Computed values

Calculations on the (010) surface of Pt3Cu2In (space group Cmmm) (18.1 Å film) with r2SCAN+SOC yield a theoretical band gap of 0.00 eV.